DFT results

formula, space group, case, method, remark, result
"bare Si(100), with buckled dimers (p(2×2))", -, "O atom (in C5MoO5; bonded to C, and to Si of the surface) of reacted Mo(CO)6 (split into C5MoO5 (on Si) and CO (on Si)), coverage 0.85 per nm²", PBEsol ΔSCF on r2SCAN+rVV10 geometries, "its lab check passed, but had no case like this; other products may be lower", "core-level O 1s binding energy (from the vacuum level of the adsorbate-free surface, calibrated to one measured line) 538.59 eV"
product complex of the gas-phase protolysis Rh(acac)(cod) + HCl → Rh(cod)Cl + Hacac, -, "singlet; Hacac: acetylacetone (enol), acac: acetylacetonate, cod: 1,5-cyclooctadiene", ωB97X-D3(BJ), -, Rh-O distance (bond that the reaction breaks) 2.14 Å; Rh-O Mayer bond order (bond that the reaction breaks) 0.17; H-Cl distance (bond that the reaction breaks) 4.18 Å; H-Cl Mayer bond order (bond that the reaction breaks) 0.00; Rh-Cl distance (bond that the reaction forms) 2.34 Å; Rh-Cl Mayer bond order (bond that the reaction forms) 0.75
aqueous cleavage of the Si-O bond of Si(OH)3-OAs(OH)2 (a cluster model of arsenic-doped oxide) by acid hydrolysis with H3O⁺, -, "3 extra explicit H2O, [etchant] = 1 M, associative pathway", LC-ωPBE-D3(BJ)/SMD//B3LYP-D4, "this method missed its lab check; the change with temperature is unreliable; probably too high, as the hydronium must stay beside the bond", "log10 of the Eyring rate per bond in s⁻¹ (80 °C, 1 mol/L of etchant) -0.5; log10 of the Eyring rate per bond in s⁻¹ (160 °C, 1 mol/L of etchant) 0.0"
a-SiO2 terminated by OH at an areal density of 4.1 nm⁻², -, "band of the Si-O stretch of O bonded to Hf and Si (the higher in wavenumber of 2 such; one mode per cell) at the reacting site after the step O-H* + O-Hf(NEtMe)3* → (O)2Hf(NEtMe)2* + HNEtMe (earlier: Hf(NEtMe)4 binds at O-H and loses NEtMe as HNEtMe), simulation cell of 1.5 nm²", r2SCAN+rVV10, "not checked against measurements; one small patch, and a learned potential made the glass; the product may have lower forms", "infrared intensity (per cell, field normal to the surface) 160 km/mol"
electron-induced loss of a singly charged hydrogen cation from gas-phase SiH2(CO) leaving neutral SiH(CO) and 2 free electrons, -, -, PBE0-D3(BJ)//ωB97X-D3(BJ), not checked against measurements, thermochemical threshold energy at 0 K 16.47 eV
Mo, Im-3m, "vacancy-assisted Li migration, substitutional on the Mo site, paired with V_Mo", r²SCAN, -, Bader charge of Li (in the lowest state) 0.83 e; magnetic moment of Li (in the lowest state) 0.0 μB; relaxation volume (in the lowest state) -8.0 Å³; shortest Li-Mo distance (in the lowest state) 2.73 Å
β-Si3N4, -, "Sb_Si, defect charge +1, conc. 1E20 cm-3, temp. 300 K, relaxation-time approx., w/o free-carrier scattering", PBEsol (partly with r2SCAN force constants) + T-matrix and Boltzmann transport, the same calculation in r2SCAN missed its lab check on dopants that give free carriers; the defect's scattering is probably a little low; may not be converged in the phonon mesh; this method makes the pure crystal's conductivity far too high, phonon frequency (below which 50% of the heat is carried) 3.4 THz; phonon mean free path (below which 50% of the heat is carried) 62 nm
c-BN, -, "Si_N, under the most favourable growth conditions for the dopant, Δμ_Si = 0 eV and Δμ_N = -2.57 eV relative to the elemental phases", r2SCAN with HSE06 band edges, not converged with the cell's size; not checked against measurements, formation energy with Fermi level at valence band top (charge -1) 12.71 eV
aqueous [Fe(C3H5NO2S)(H2O)3]⁺ ion, -, "octahedral, sextet, ligand bound by 1 amine N, 1 carboxyl O and 1 thiol S; ligand, in any protonation state: L-cysteinate", ωB97M-V/SMD//B3LYP-D4 with no outer waters, "a ligand is largely a radical, so the oxidation state is only formal", Wiberg bond order from Fe to the ligand's carboxyl O 0.28; Wiberg bond order from Fe to the ligand's amine N 0.26; Wiberg bond order from Fe to the ligand's thiol S 0.81; lowest Wiberg bond order from Fe to water 0.15; highest Wiberg bond order from Fe to water 0.19
GaSb, -, "P_Ga, neutral, defect concentration 1 × 10²⁰ cm⁻³", HSE06 (partly with r2SCAN force constants) + T-matrix and Boltzmann transport, "the same calculation in r2SCAN missed its lab check; rough, as its electronic state depends on the k-points; the force constants are rough", lattice thermal conductivity at 300 K (with only the defect's mass change) 37.6 W/(m K); lattice thermal conductivity at 300 K (with only the defect's force-constant change) 12.6 W/(m K)
"H-covered GaN(0001), strained by +3.0% in its plane", -, "reaction H* + H* → H2(g) (recombinative desorption) at two neighbouring top atoms (Ga-H and Ga-H), fractional H surface coverage 0.75, slab supercell with 1.11 nm² surface area per side", r2SCAN+rVV10, -, zero-point correction to the activation barrier -0.09 eV; zero-point correction to the reaction energy (to the separated products) -0.14 eV
α-Al2O3, -, "C_Al-F_O associate, charge +2, C1 symmetry, local vibrational mode: the 3rd highest of 3, mostly of atoms other than the defect's C and F", RPBE at r2SCAN's lattice, "its lab check passed, but had no case like this", harmonic wavenumber 1024 cm-1